| Compound | Space group | System | Functional | Remark | Result |
|---|---|---|---|---|---|
| Ge(100)-(2×1):Cl with one Cl on each dimer atom | - | etch step (*Ge)GeCl3 + H(g) → *Ge• + GeHCl3(g) (H• breaking the last Ge-Ge back bond; once the site has reacted with 2 Cl2), 1.28 nm² slab cell | HSE06-D3(BJ)//r²SCAN+rVV10 with a ωB97M-V cluster correction | r2SCAN+rVV10 missed its lab check on barriers; includes the strain of a crowded layer; semilocal DFT tends to lower or remove radicals' barriers | intrinsic barrier from the adsorbed state 0.42 eV; E$_{TS}$ − E$_{separated}$ reactants 0.45 eV |
| zincblende ZnTe | - | fluorine in an interstitial position | DD-RSH-CAM | a lower state may be missing; this method missed its lab check | maximum stable charge state, q$_{max}$ 1 e; minimum stable charge state -1 e |
| the aqueous conversion of [Ga(NH3)(OH)(H2O)4]²⁺ (octahedral, singlet) to [Ga(NH3)(OH)(H2O)3]²⁺ (trigonal bipyramidal, singlet) | - | balanced by liquid water | r²SCAN-D4/SMD//B3LYP-D4 with no outer waters | not checked against measurements | standard Gibbs energy change (ΔG°, 25 °C) 17.0 kJ mol⁻¹ |
| 2H-MoS$_{2}$ | P6$_{3}$/mmc | molybdenum-site strontium | r²SCAN+rVV10 with HSE06 band edges | a lower state may be missing; such peaks were too low in GaN | peak emission energy E$_{em}$ for hole capture at charge -2 (if radiative) 0.88 eV |
| am-InGaZnO$_{4}$ | - | O atom (bonded to 1 In, 1 Ga and 1 Zn; 2.49 Å from the defect) at interstitial H (charge -1; as a hydroxyl; nearest metals Zn at 2.6 Å, Zn at 2.7 Å, In at 2.7 Å, Ga at 3.1 Å and Ga at 3.3 Å) | LAK on r²SCAN geometries | such values missed their lab check; a learned potential made the glass; metals trap two of the electrons, and in HSE06 such forms are almost never as stable as charge +1; includes a lasting rearrangement of the glass | C_Q (e²qQ/h) of ¹⁷O -4.47 MHz |
| alpha-Al$_{2}$O$_{3}$ | R$\bar{3}$c | aluminum-site germanium | DD-RSH-CAM | the host's gap may be too wide; this method missed its lab check | (−1/+1) CTL above the VBM 7.04 eV; (−1/+1) CTL below the CBM 2.94 eV; (−3/−1) CTL above the VBM 8.94 eV; (−3/−1) CTL below the CBM 1.04 eV |
| layered hexagonal Al$_{0.67}$Sc$_{0.33}$N alloyed with Gd (12.5% of the cation sublattice), flat layers imposed | - | zero pressure, one Al$_{26}$Sc$_{16}$Gd$_{6}$N$_{48}$ SQS | r²SCAN+rVV10 | - | average Bader charge per Al atom 2.50 e; average Bader charge per Sc atom 1.88 e; average Bader charge per Gd atom 1.85 e; average Bader charge per N atom -2.21 e |
| Ca:HfO$_{2}$ in the antipolar Pbca phase, 3.12 cation% Ca, with compensating V_O on 1.56% of O sites | - | lattice-matched to the polar phase's (111) plane under 0% biaxial strain, own minimum-energy orientation, cation disorder from a single Hf$_{31}$CaO$_{63}$ SQS | DFT (r2SCAN) | not checked against measurements | shortest cell edge in the pseudocubic setting 5.022 angstrom; length of the middle pseudocubic axis 5.082 angstrom; longest pseudocubic lattice parameter 5.245 angstrom |
| gas-phase CO⁺ formation via e⁻ + FeH(CO)$_{2}$ → FeH(CO) + CO⁺ + 2e⁻ | - | - | PBE0-D3(BJ)//ωB97X-D3(BJ) | not checked against measurements; a ground state's spin is unsure | thermochemical onset at 0 K 14.75 eV |
| gas-phase dissociation NiCp(allyl) → NiCp + allyl | - | - | B2GP-PLYP-D3(BJ)//ωB97X-D3(BJ) | not checked against measurements | bond dissociation energy (BDE) at 0 K 3.36 eV |
| Si(110) with a monolayer of H (one on each outermost Si atom) | - | etch step (*Si)(*SiH)2SiBr + HF(g) → (*Si)(*SiH)SiBrF + *SiH2 (HF breaking the Si-Si chain bond), A$_{cell}$ = 1.25 nm² | transition-state theory on HSE06-D3(BJ)//r²SCAN+rVV10 with a CCSD(T) cluster correction | r2SCAN+rVV10 missed its lab check on barriers | log base 10 of the number of barrier crossings per second per open site from the gas at 25 °C and 1 Torr -36.5; log base 10 of the number of barrier crossings per second per open site from the gas at 250 °C and 1 Torr -19.6; log base 10 of the number of barrier crossings per second per open site from the gas at 600 °C and 1 Torr -10.4; log base 10 of the per-second reaction rate constant of the adsorbed species at 25 °C -29.9 |
| two-atom system of uncharged Fe and Rb in free space | - | lowest electronic state found, positive when Rb carries the partial positive charge | scalar-relativistic r²SCAN | - | dipole moment with the atoms 1.2 Å apart -0.76 D; dipole moment with the atoms 1.3 Å apart -0.45 D; dipole moment with the atoms 1.4 Å apart 0.05 D; dipole moment with the atoms 1.5 Å apart 0.71 D; dipole moment with the atoms 1.6 Å apart 1.53 D; dipole moment with the atoms 1.8 Å apart 5.29 D |